DFT results

ordered Hf0.5Ti0.5Ge2(110) [C2/m], 5.9 Å film
functional: HSEsol
remark: doubtful: it includes the strain energy of another functional's geometry
specific surface energy: 1.25 J/m²

rock-salt SnTe [Fm-3m], Na substituting for Sn, 1 in 16
functional: TM
remark: doubtful: it includes the strain energy of another functional's geometry
energy of substitution: -1.04 eV

InSbSeTe2, neutral Se vacancy in a sheet, 35-atom cell
functional: PBEsol+D3
remark: doubtful
ionisation energy: 5.00 eV

Sr4Ca3Zn2(010) [C2/m], 6.3 Å film
functional: WC
work function φ: 1.40 eV

Pt3Ag2(0001) [P-3m1], 11.8 Å film
functional: EAM (force field)
specific surface energy: 2.83 J/m²

Pd2BiTe3 [P-3m1], I incorporated on the Te sublattice (I_Te), 1 in 18
functional: AM05
remark: doubtful: it includes the strain energy of another functional's geometry
energy of substitution: 0.43 eV

TiV5 [C2/m], Zr incorporated on the Ti sublattice (Zr_Ti), 1 in 4
functional: GGA-PBEsol
energy of substitution: 0.54 eV

Ti4MoAl3 [Cm], neutral Ti-on-Al antisite defect (Ti_Al) (next to 3 Al, 2 Mo and 7 Ti), 32-atom cell, from the pure elements
functional: LDA
remark: doubtful: it includes the strain energy of another functional's geometry
E_form: 0.67 eV

wolframite-type gallium orthoniobate
functional: WC
calculated largest energy gap near the Fermi level: 3.039 eV
calculated energy separation between the highest filled and lowest empty states: 3.039 eV

Sr2MgSn(110) [Fm-3m], 11.3 Å film
functional: HISS
remark: doubtful
work function φ: 2.83 eV

Zr2Ir3PtSi4 [P-4m2], neutral Ir-on-Zr antisite defect (Ir_Zr), 40-atom cell
functional: r²SCAN
average outward relaxation of the first-neighbor shell around the defect: -0.021 Å
maximum change in position of a host atom: 0.148 Å

spinel GeCu2O4 [I41/amd], Mn incorporated on the Cu sublattice (Mn_Cu), 1 in 8
functional: r²SCAN
remark: not the ground state
lattice constant a: 5.606 Å
cell parameter along the c axis: 9.577 Å
⟨dNN⟩ (dopant site, 4-fold coordination): 1.911 Å
relative variation of the volume per atom: -0.295 %

RuIr2Co(110) [P4/mmm], 7.5 Å film
functional: r²SCAN
remark: doubtful
electronic DOS in a window of about ±0.2 eV centered on the Fermi energy: 1.043 states/eV per atom
electron spin polarization in an energy window around EF: -30.15 %
largest single-site spin moment (m_max): 2.089 Bohr magnetons

YRu2GeSi(100) [I4mm], 4.2 Å film
functional: r2SCAN+rVV10
work function φ: 4.46 eV

ScTi2InC [P4/mmm], neutral native C interstitial (C_i), 30-atom cell, from the pure elements
functional: LDA
remark: doubtful: it includes the strain energy of another functional's geometry
E_form: -0.69 eV

MgHg2SeTe2 [Cm]
functional: PET-MAD-S 1.6 (machine-learned potential)
remark: without LO-TO splitting
highest optical phonon frequency at Γ: 273 cm⁻¹

SrCaHgP2(110) [Cmc21], 12.3 Å film
functional: vdW-DF3-opt2
remark: doubtful: it includes the strain energy of another functional's geometry
specific surface energy: 1.05 J/m²

AgCu4Sn [F-43m], neutral Ag-on-Cu antisite, 24-atom cell, from the pure elements
functional: LDA
remark: doubtful: it includes the strain energy of another functional's geometry
E_form: 0.18 eV

CaCu4In [F-43m], Ti incorporated on the Ca sublattice (Ti_Ca), 1 in 4
functional: HISS
electronic DOS in a window of about ±0.4 eV centered on the Fermi energy: 0.280 states/eV per atom

PtTe, (101) surface slab, about 14 Å thick, with Se for the outermost Te
functional: BEEF-vdW
ionisation energy: 5.33 eV

PtGaS [P21], (100) surface, 11.0 Å film
functional: HISS
CBM depth below vacuum: 4.92 eV

TaPt8 [I4/mmm], (001) surface, 5.9 Å film
functional: GGA-PBEsol
electronic DOS in a window of about ±0.2 eV centered on the Fermi energy: 0.944 states/eV per atom

Ti5Ni6Al [Immm]
functional: MACE-MPA-0 (machine-learned potential)
bulk modulus: 146 GPa

FePt2Ni(100) [I-4m2], 3.7 Å film
functional: HISS
remark: doubtful
work function φ: 4.74 eV